Task: estimate the r2SCAN result for MoNi2Al3 (P4/mmm, #123).
Answer: energy of formation -0.5 eV/atom

Q: What does HSE06 give for InTaO4 (Cmmm)?
A: The energy of formation is -2.4 eV/atom.

Task: estimate the r2SCAN+rVV10 result for Pd2P (Fm-3m).
Answer: energy of formation -0.4 eV/atom

Task: estimate the LAK result for Cs2Na2SeTe (P4mm, #99).
Answer: energy of formation -1.2 eV/atom

Task: estimate the r2SCAN result for LiMgCuSn (F-43m).
Answer: energy of formation -0.2 eV/atom

Task: estimate the PBEsol result for NbHfCN (R3m, #160).
Answer: energy of formation -1.2 eV/atom

Task: estimate the HSE06 result for Y4CNS2 (P2/m, #10).
Answer: energy of formation -1.8 eV/atom

Q: What does BEEF-vdW give for Al3BP3N (Pmm2)?
A: The energy of formation is -0.4 eV/atom.

Task: estimate the PBEsol result for LiSr2AsO (P4/mmm, #123).
Answer: energy of formation -1.7 eV/atom

Task: estimate the HSE06 result for EuMn2P2 (P-3m1) (remark: doubtful).
Answer: energy of formation -0.9 eV/atom

Task: estimate the PBEsol result for Ca4Sn2TeSe5 (C2/m, #12).
Answer: energy of formation -1.4 eV/atom

Q: What does optB88-vdW give for Pt2S3Te (P3m1)?
A: The energy of formation is -0.4 eV/atom.